First-principles data

compound  space group  method  remark  formation energy [eV per atom]
In8PdNi3  Pm-3m  DFT (LDA)  -  -0.25
AuAgPd2Sc2  Amm2  DFT-PBEsol  -  -0.73
ordered CdS0.2Se0.2Te0.6  R3m  hybrid DFT (HSE06)  -  -0.64
NbCsS3  Amm2  optB88-vdW  doubtful: it includes the strain energy of another functional's geometry  -1.27